DFT results

* SrMg2As2 (P-3m1): r2SCAN+rVV10 lowest zone-centre optical mode frequency 111 cm⁻¹, maximum phonon frequency ω_max at Γ (with NAC) 304 cm⁻¹
* Pb2KSbTe4 (R-3m): r2SCAN+rVV10 magnetic moment 0.00 μB per atom
* Te7O12F4 (P1): r2SCAN volume 15.6 A^3/atom
* BeRb2Se2 (Ibam): r2SCAN+rVV10 static ε_r 7.1
* Bi3NaS2 (P-3m1): HSE06 with spin-orbit coupling HSE06+SOC band gap 0.25 eV, HSE06 topologically non-trivial gap 0.25 eV
* Tl4BaV2O8 (R-3m): r2SCAN+rVV10 computed minimum vertical gap between the valence and conduction bands 3.05 eV
* Ge7SiAs8Se8 (C2/c): r2SCAN+rVV10 volume 25.6 A^3/atom
* hexagonal WC (P-6m2): r2SCAN formation energy from the elements -0.18 eV per atom [expt.: formation enthalpy = -9.1 kcal/mol (hexagonal)]